First-principles data

An O atom (bonded to 3 Ga; 3.71 Å from the defect) at interstitial H (charge -1; as a hydroxyl; nearest metals Ga at 2.6 Å, Ga at 2.6 Å, In at 2.6 Å, Ga at 2.6 Å and In at 2.7 Å) in amorphous In-Ga-Zn oxide (In:Ga:Zn = 3:2:1) was studied in r2SCAN meta-GGA (remark: such values missed their lab check; a learned potential made the glass; it may ionize in a larger cell; metals trap two of the electrons, and in HSE06 such forms are almost never as stable as charge +1), where its quadrupole coupling C_Q of ¹⁷O equals 6.28 MHz and its field-gradient asymmetry η equals 0.25. An O atom (bonded to 3 Ga at 1.85 to 1.91 Å) in non-crystalline In-Ga oxide of metal composition In:Ga = 1:5 (defect-free, quenched sample 4) was studied in HSE06 on r2SCAN geometries (remark: such values missed their lab check; a learned potential made the glass), where its quadrupole coupling C_Q of ¹⁷O equals 5.48 MHz. Within r2SCAN meta-GGA, an O atom (bonded to 4 In; 3.19 Å from the defect) at an O vacancy holding one H (charge +1; as H on metal; the missing O was bonded to 4 In; nearest metals In at 2.0 Å, In at 2.1 Å, In at 2.2 Å, In at 2.9 Å and In at 3.5 Å) in a-In<sub>2</sub>O<sub>3</sub> (remark: such values missed their lab check; a learned potential made the glass) is found to have a quadrupole coupling C_Q of ¹⁷O of 5.40 MHz and a field-gradient asymmetry η of 0.32. An O atom (bonded to 1 In and 2 Ga at 1.85 to 2.20 Å) in amorphous In-Ga-Zn-O (In:Ga:Zn = 1:2:1) (defect-free, quenched sample 6) was studied in HSE06 on r2SCAN geometries (remark: such values missed their lab check; a learned potential made the glass), where its quadrupole coupling C_Q of ¹⁷O equals 3.11 MHz. An O atom (bonded to 3 In at 2.07 to 2.17 Å) in amorphous In-Ga-Zn-O (In:Ga:Zn = 10:1:1) (defect-free, quenched sample 7) was studied in r2SCAN meta-GGA (remark: such values missed their lab check; a learned potential made the glass), where its quadrupole coupling C_Q of ¹⁷O equals 5.33 MHz and its field-gradient asymmetry η equals 0.40. Within HSE06 on r2SCAN geometries, an O atom (bonded to 2 Ga and 1 Zn; to 1 In and 2 Ga without the defect; 1.70 Å from the defect) at interstitial H (charge -1; as a hydroxyl; nearest metals Ga at 2.4 Å, In at 2.4 Å, Ga at 2.5 Å, Zn at 2.6 Å and Ga at 2.7 Å) in amorphous In-Ga-Zn-O (In:Ga:Zn = 1:4:1) (remark: such values missed their lab check; a learned potential made the glass; metals trap two of the electrons, and in HSE06 such forms are almost never as stable as charge +1) is found to have a quadrupole coupling C_Q of ¹⁷O of 3.52 MHz. Within r2SCAN meta-GGA, an O atom (bonded to 1 In and 3 Zn; 2.89 Å from the defect) at an O vacancy with one H 2.3 Å away (charge -1; as H on metal; the missing O was bonded to 1 In and 3 Zn; the metals nearest to the vacant site are In at 1.9 Å, Zn at 2.0 Å, Zn at 2.2 Å, Zn at 2.2 Å and In at 3.0 Å) in non-crystalline In-Zn oxide of metal composition In:Zn = 1:1 (remark: such values missed their lab check; a learned potential made the glass; it may ionize in a larger cell; metals trap two of the electrons, and in HSE06 such forms are almost never as stable as charge +1) is found to have a quadrupole coupling C_Q of ¹⁷O of 3.58 MHz and a field-gradient asymmetry η of 0.71. An O atom (bonded to 2 In and 1 Ga at 1.84 to 2.16 Å) in amorphous In-Ga-Zn oxide (In:Ga:Zn = 4:1:1) (defect-free, quenched sample 5) was studied in r2SCAN meta-GGA (remark: such values missed their lab check; a learned potential made the glass), where its quadrupole coupling C_Q of ¹⁷O equals 3.79 MHz and its field-gradient asymmetry η equals 0.52. An O atom (bonded to 1 In and 2 Ga; 2.79 Å from the defect) at two interstitial H from a split H2 (charge 0; as one H on metal and a hydroxyl; the metals nearest to either H are In at 1.9 Å, Zn at 2.4 Å, Zn at 2.4 Å, Zn at 2.5 Å and Zn at 2.5 Å) in amorphous In-Ga-Zn-O (In:Ga:Zn = 2:1:2) was studied in LAK on r2SCAN geometries (remark: such values missed their lab check; a learned potential made the glass; the sign means little, as η is near 1), where its quadrupole coupling C_Q of ¹⁷O equals -4.66 MHz. Within r2SCAN meta-GGA, an O atom (bonded to 1 In and 2 Ga at 1.81 to 2.14 Å) in non-crystalline In-Ga oxide of metal composition In:Ga = 1:1 (defect-free, quenched sample 5) (remark: such values missed their lab check; a learned potential made the glass) is found to have a quadrupole coupling C_Q of ¹⁷O of 4.95 MHz and a field-gradient asymmetry η of 0.37. Within HSE06 on r2SCAN geometries, an O atom (bonded to 4 Zn; 3.17 Å from the defect) at an O vacancy (charge 0; the missing O was bonded to 1 Ga and 3 Zn; nearest metals Ga at 1.4 Å, Zn at 1.7 Å, Zn at 2.0 Å, Zn at 2.3 Å and Zn at 3.4 Å) in non-crystalline Ga-Zn oxide of metal composition Ga:Zn = 1:5 (remark: such values missed their lab check; a learned potential made the glass) is found to have a quadrupole coupling C_Q of ¹⁷O of 2.47 MHz. Within LAK on r2SCAN geometries, an O atom (bonded to 2 In and 2 Zn; 3.89 Å from the defect) at interstitial H (charge +1; as a hydroxyl; nearest metals Zn at 2.3 Å, Zn at 2.4 Å, Zn at 2.5 Å, Zn at 2.6 Å and Zn at 3.1 Å) in non-crystalline In-Zn oxide of metal composition In:Zn = 1:5 (remark: such values missed their lab check; a learned potential made the glass) is found to have a quadrupole coupling C_Q of ¹⁷O of 2.18 MHz. Within r2SCAN meta-GGA, an O atom (bonded to 2 In and 1 Ga at 1.86 to 2.14 Å) in non-crystalline In-Ga oxide of metal composition In:Ga = 1:2 (defect-free, quenched sample 8) (remark: such values missed their lab check; a learned potential made the glass) is found to have a quadrupole coupling C_Q of ¹⁷O of 6.09 MHz and a field-gradient asymmetry η of 0.19. An O atom (bonded to 1 In and 3 Zn; 2.91 Å from the defect) (the higher in coupling of 2 such) at an O vacancy holding two H (charge 0; as two H on metals; the missing O was bonded to 4 Zn; nearest metals Zn at 1.7 Å, Zn at 2.0 Å, Zn at 2.5 Å, Zn at 3.1 Å and Zn at 3.4 Å) in non-crystalline In-Zn oxide of metal composition In:Zn = 1:3 was studied in LAK on r2SCAN geometries (remark: such values missed their lab check; a learned potential made the glass; includes a lasting rearrangement of the glass), where its quadrupole coupling C_Q of ¹⁷O equals 2.09 MHz. Within r2SCAN meta-GGA, an O atom (bonded to 3 Ga; 3.22 Å from the defect) at an O vacancy (charge +2; the missing O was bonded to 4 Ga; nearest metals Ga at 2.1 Å, Ga at 2.2 Å, Ga at 2.3 Å, Ga at 2.5 Å and Ga at 3.4 Å) in amorphous Ga2O3 (remark: such values missed their lab check; a learned potential made the glass) is found to have a quadrupole coupling C_Q of ¹⁷O of 5.58 MHz and a field-gradient asymmetry η of 0.46. An O atom (bonded to 2 Ga and 1 Zn at 1.84 to 1.94 Å) in amorphous In-Ga-Zn-O (In:Ga:Zn = 1:3:2) (defect-free, quenched sample 8) was studied in r2SCAN meta-GGA (remark: such values missed their lab check; a learned potential made the glass), where its quadrupole coupling C_Q of ¹⁷O equals 5.99 MHz and its field-gradient asymmetry η equals 0.40.